Simulation summary

Formula & Space group & experiment & Theory & Energy of formation [eV/atom] \\
\hline
NaReO4 & I41/amd & NaReO4 (I41/a): formation enthalpy -1057.1 kJ/mol (298 K) & r2SCAN meta-GGA & -1.96 \\